- tetragonal BaCa3Pd in I4mm, tetragonal, (100)-oriented surface, 5.7 Å film: r²SCAN electron affinity 2.4 eV